{"formula": "LiScTe2", "sg": "R-3m", "xc": "r²SCAN+rVV10", "modulus of elasticity in shear [GPa]": 26, "Young's modulus of elasticity [GPa]": 63}
{"formula": "Nb10O19Ra5", "sg": "I4/mmm, #139", "xc": "r²SCAN", "bulk modulus B [GPa]": 160}
{"formula": "SrTh2BiSb2", "sg": "P-3m1", "xc": "r²SCAN+rVV10", "magnetic moment per atom [μB per atom]": 0.00}
{"formula": "KCdAlP2", "sg": "P2/m", "xc": "r²SCAN", "calculated electronic band gap [eV]": 1.52}
{"formula": "Ba7BiCu2", "sg": "P4bm, #100", "xc": "r²SCAN+rVV10", "remark": "the magnetic order is undecided", "magnetic moment per atom [μB per atom]": 0.14}
{"formula": "C3Cl2O3Os", "sg": "P31, #144", "xc": "PBE0", "magnetic moment per atom [μB per atom]": 0.00}
{"formula": "Al2Co3Fe", "sg": "P4/mmm, #123", "xc": "r²SCAN", "modulus of elasticity in shear [GPa]": 125, "Young's modulus of elasticity [GPa]": 307}
{"formula": "CsFeGe2O6", "sg": "I41/a, #88", "xc": "r²SCAN+U", "modulus of elasticity in shear [GPa]": 17, "Young's modulus of elasticity [GPa]": 45}